Computed values

We ran ωB97X-D3(BJ) on gaseous TaCl4(OiPr)⁻ (doublet, anion of: tetrachloro(isopropoxo)tantalum) and found that its shortest Ta-Cl distance (center to ligand) is 2.363 Å, its longest Ta-Cl distance (center to ligand) is 2.438 Å, its Ta-O distance is 1.868 Å, its smallest Cl-Ta-Cl angle is 89 degrees, its largest Cl-Ta-Cl angle is 178 degrees and its smallest Cl-Ta-O angle is 89 degrees.

We ran rev-vdW-DF2//r²SCAN+rVV10 on the reaction O-H* + MoO2Cl2 → O-MoO2Cl* + HCl at a full inhibitor layer of aniline (bound by aniline + OH* → C6H6N* + H2O; 4.5 per nm²), less one molecule per cell, on amorphous Al2O3 with 7.2 OH per nm² (1.11 nm² cell) (remark: not checked against measurements; a structure isn't fully relaxed; one patch of a glass that a learned potential made; the slab has a lower form) and found that its reaction energy (from the separated reactants to the separated products) is 0.28 eV.

We ran r²SCAN on HSE06 geometries on interstitial Ga in wurtzite GaN (space group P63mc) (charge +2, spin 1/2, about C3v symmetry, nucleus: N with 4 Ga at 1.95 to 1.97 Å, 2.73 Å from the atom with the most spin, mean of 3 alike) and found that its quadrupole coupling eQVzz/h of ¹⁴N is 0.57 MHz and its net spin on the atom (in its Voronoi cell) is 0.081 electrons.

When an O interstitial defect (O_i) in zinc blende gallium phosphide (neutral) is calculated with PBEsol, the distance from O to P (the nearest P) is 1.59 Å, the distance from O to Ga (the nearest Ga) is 1.87 Å, the distance from O to Ga (the 2nd nearest Ga) is 2.71 Å, the distance from O to P (the 2nd nearest P) is 2.99 Å and the distance from O to P (the 3rd nearest P) is 3.06 Å.

We ran scalar-relativistic PBE0 on the Rh–Te pair (neutral atoms, isolated) (lowest electronic state found, relative to the separate atoms) (remark: not checked against measurements) and found that its interaction energy (0.35 Å apart) is 8872.4 eV, its interaction energy (0.4 Å apart) is 6124.2 eV, its interaction energy (0.45 Å apart) is 4426.6 eV, its interaction energy (0.5 Å apart) is 3295.8 eV, its interaction energy (0.6 Å apart) is 1878.2 eV and its interaction energy (0.7 Å apart) is 1079.7 eV.

When L21 GaCu2Sc (r2SCAN structure) is calculated with r²SCAN + Boltzmann transport with a constant mean free path (remark: not checked against measurements), the transverse orbital magnetoresistance Δρ/ρ (averaged over three axes, with field times mean free path at 100 T nm) is 0.75 %, the transverse orbital magnetoresistance Δρ/ρ (averaged over three axes, with field times mean free path at 1000 T nm) is 40 %, the longitudinal orbital magnetoresistance Δρ/ρ (averaged over three axes, with field times mean free path at 100 T nm) is 0.25 % and the longitudinal orbital magnetoresistance Δρ/ρ (averaged over three axes, with field times mean free path at 1000 T nm) is 5.1 %.

We ran transition-state theory with Eckart tunneling on ωB97M-V//ωB97X-D3(BJ) on the gas-phase reaction NbF5 + HCl → NbClF4 + HF (remark: this method missed its lab check on rates) and found that its log10 of the rate constant in cm³ molecule⁻¹ s⁻¹ (100 °C, high-pressure limit) is -17.3, its log10 of the rate constant in cm³ molecule⁻¹ s⁻¹ (200 °C, high-pressure limit) is -16.4, its log10 of the rate constant in cm³ molecule⁻¹ s⁻¹ (300 °C, high-pressure limit) is -15.7 and its log10 of the rate constant in cm³ molecule⁻¹ s⁻¹ (400 °C, high-pressure limit) is -15.2.

When gaseous GaHBr⁻ (singlet, anion of: bromohydridogallium) is calculated with ωB97X-D3(BJ), the Hirshfeld charge on the Ga atom is -0.22 e, the Hirshfeld charge on the H atom is -0.26 e and the Hirshfeld charge on the Br atom is -0.52 e.

We ran r²SCAN+rVV10//rev-vdW-DF2 on the reaction CH3CH(CH3)CH2CH(CH3)CH3* → CH3CH(CH3)CH2C(CH3)CH3* + H* on Ru(10-11) (remark: not checked against measurements) and found that its reaction energy (each species adsorbed separately) is -0.13 eV.

When a surface Ru atom (bonded to H, 6 Al and 4 Ru; 0.1 Å above the adsorbate-free surface's top heavy atom) beside intact adsorbed Pt(MeCp)Me3 on bare RuAl(110) (coverage 1.00 per nm²) is calculated with PBEsol ΔSCF on r²SCAN+rVV10 geometries (remark: its lab check passed, but had no case like this; partly dissociated, with a bond stretched by over 18%; its calibration, in a metal, may not carry over; at best metastable, as a reacted form is lower), the core-level Ru 3d5/2 binding energy (from the Fermi level, calibrated to one measured line) is 278.56 eV.

When the reaction Mn(CH3)* + Cl* → Mn vacancy + MnCl(CH3)(g) at a top Mn atom (originally bonded to 5 Cl) on (10-14) facet of MnCl2 (1.58 nm² cell) is calculated with ωB97M-V//r²SCAN+rVV10 (remark: not checked against measurements), the desorption energy of the etch product is 2.48 eV.

When Sr_Hf at the 180° domain wall on (010) in polar orthorhombic Hf0.5Zr0.5O2 (space group Pca2_1) (with the tetragonal pattern reversed and the polar layers in register, which is locally Pbca, cations ordered in planes that alternate along c, charge -2, defect at (0, 0, 0) of the non-polar parent's cell, one defect per 53 Å² of wall) is calculated with r²SCAN+rVV10 (remark: not checked against measurements; uncorrected for its images' field, which can attract the wall), the binding energy to the wall (positive if they attract) is 0.101 eV and the size of its energy difference between the two domains is 0.000 eV.

When tetragonal (P42/nmc) HfO2 co-doped with La on 6.25% and Y on 6.25% of the cation sites, with compensating vacancies on 3.12% of the O sites (stress-free, one quasi-random Hf28La2Y2O62 cell) is calculated with LDA (remark: not checked against measurements; the tetragonal cell is distorted, and is tetragonal only on average), the shortest edge of the pseudocubic cell is 5.067 Å, the middle edge of the pseudocubic cell is 5.071 Å and the longest edge of the pseudocubic cell is 5.100 Å.

We ran r²SCAN+rVV10 on a Cl atom (in Cl2Ga; bonded to Ga, and to Ir of the surface) of reacted GaCl3 (split into Cl2Ga (on Ir) and Cl (on Ir)) on pristine Ir(111) (coverage 0.98 per nm²) (remark: other products may be lower) and found that its bond length Cl-Ga is 2.38 Å, its bond length Cl-Ir (to the surface) is 2.44 Å and its height above the adsorbate-free surface's top heavy atom is 2.5 Å.

When an adatom of Ta on free-standing monolayer 2H-WSe2 is calculated with r²SCAN+rVV10 (remark: the same atoms are lower as another defect; not checked against measurements), the formation energy when neutral (from bcc Ta) is 5.62 eV.

When an O atom (bonded to 2 Ga and 1 Zn; to 2 Ga and 2 Zn without the defect; 3.46 Å from the defect) at an O vacancy holding one H (charge -1; as H on metal; the missing O was bonded to 1 Ga and 3 Zn; nearest metals Zn at 1.5 Å, Zn at 1.6 Å, Zn at 1.8 Å, Zn at 2.0 Å and Zn at 3.3 Å) in amorphous gallium zinc oxide with an atomic Ga:Zn ratio of 1:2 is calculated with LAK on r²SCAN geometries (remark: such values missed their lab check; a learned potential made the glass; metals trap two of the electrons, and in HSE06 such forms are almost never as stable as charge +1), the quadrupole coupling C_Q of ¹⁷O is 4.49 MHz.